Crystal	Symmetry	Theory	Result
AlCuGaLa	R3m, rhombohedral	r2SCAN	number of 4s electrons per gallium atom in filled states 1.1; mean energy of the filled gallium 4s states measured from the Fermi level -6.33 eV; number of 4p electrons per gallium atom in filled states 2.4; mean energy of the filled gallium 4p states measured from the Fermi level -2.52 eV; number of 3p electrons per aluminum atom in filled states 2.2; mean energy of the filled aluminum 3p states measured from the Fermi level -2.57 eV
PPtTi	P6̄2m, hexagonal	r2SCAN	number of 3d electrons per titanium atom in filled states 3.0; mean energy of the filled titanium 3d states measured from the Fermi level -2.35 eV; number of 5d electrons per platinum atom in filled states 8.8; mean energy of the filled platinum 5d states measured from the Fermi level -4.91 eV; number of 3p electrons per phosphorus atom in filled states 3.8; mean energy of the filled phosphorus 3p states measured from the Fermi level -5.62 eV
N₂Zr₃	R3̄m, rhombohedral	r2SCAN	number of 4d electrons per zirconium atom in filled states 2.6; mean energy of the filled zirconium 4d states measured from the Fermi level -2.68 eV; number of 2p electrons per nitrogen atom in filled states 4.1; mean energy of the filled nitrogen 2p states measured from the Fermi level -5.04 eV
AgBa₂P	R3̄m, rhombohedral	r2SCAN+rVV10	number of 5p electrons per barium atom in filled states 6.0; occupied Ba 5p band centre relative to the VBM -12.73 eV; number of 4d electrons per silver atom in filled states 10; occupied Ag 4d band centre relative to the VBM -3.94 eV; number of 3p electrons per phosphorus atom in filled states 4.9; occupied P 3p band centre relative to the VBM -0.38 eV
FeNPtV₂	P4/mmm, tetragonal	r2SCAN	number of 3d electrons per vanadium atom in filled states 3.8; mean energy of the filled vanadium 3d states measured from the Fermi level -2.31 eV; number of 3d electrons per iron atom in filled states 6.5; mean energy of the filled iron 3d states measured from the Fermi level -3.24 eV; number of 5d electrons per platinum atom in filled states 9.0; mean energy of the filled platinum 5d states measured from the Fermi level -3.84 eV
Au₄Ga₃SbSr₂	P4̄m2, tetragonal	r2SCAN	number of 5d electrons per gold atom in filled states 9.6; mean energy of the filled gold 5d states measured from the Fermi level -5.08 eV; number of 4s electrons per gallium atom in filled states 1.5; mean energy of the filled gallium 4s states measured from the Fermi level -6.29 eV; number of 4p electrons per gallium atom in filled states 2.5; mean energy of the filled gallium 4p states measured from the Fermi level -3.08 eV
CsF₆MgNp	Imma, orthorhombic	r2SCAN+U	number of 2p electrons per fluorine atom in filled states 5.7; occupied F 2p band centre relative to the VBM -5.37 eV
AgAs₄Ca₂Ni₃	P4̄m2, tetragonal	r2SCAN	number of 3d electrons per nickel atom in filled states 8.9; mean energy of the filled nickel 3d states measured from the Fermi level -1.99 eV; number of 4d electrons per silver atom in filled states 9.8; mean energy of the filled silver 4d states measured from the Fermi level -5.45 eV; number of 4s electrons per arsenic atom in filled states 1.7; mean energy of the filled arsenic 4s states measured from the Fermi level -11.53 eV